First-principles data

| formula | symmetry | case | theory | remark | result |
|---|---|---|---|---|---|
| galena (PbS) | - | La dopant on a Pb site | hybrid DFT (HSE06) | a further charge may be stable; this method missed its lab check | q_max (stable charge states) 1 e; lowest stable charge state 0.00 e |
| S3SeZn4 | P-43m | In dopant on a Zn site, ordered phase of the alloy | DD-RSH-CAM | a further charge may be stable; this method missed its lab check | q_max (stable charge states) 1 e; lowest stable charge state -1 e |
| orthorhombic S3Sb2 | - | Mg interstitial | hybrid DFT (HSE06) | a further charge may be stable; a lower state may be missing; this method missed its lab check | q_max (stable charge states) 2 e; lowest stable charge state 0.00 e |
| antimonselite (Sb2Se3) | - | Au dopant on a Sb site, substitutional on Wyckoff letter c (multiplicity 4), selenium coordination number 6, mean neighbour distance 2.95 Å | DD-RSH-CAM | a charge may not be stable | q_max (stable charge states) 4 e |
| m-O2Zr | - | Rh dopant on a Zr site | r2SCAN with HSE06 band edges | a further charge may be stable | q_max (stable charge states) 2 e |
| Ge4SSe3 | P-1 | N dopant on a Se site, alloy with ordered site occupancy, 2i crystallographic site with 3 adjacent germanium atoms, 2.56 Å away on average | r2SCAN+rVV10 with HSE06 band edges | a further charge may be stable; this method missed its lab check | q_max (stable charge states) 0.00 e; lowest stable charge state -1 e |
| AlGaSb2 | P-4m2 | C dopant on a Ga site, ordered phase of the alloy | DD-RSH-CAM | this method missed its lab check | q_max (stable charge states) 1 e; lowest stable charge state -1 e |
| zinc-blende CdTe | - | Na interstitial | hybrid DFT (HSE06) | a lower state may be missing; this method missed its lab check | q_max (stable charge states) 1 e; lowest stable charge state 0.00 e |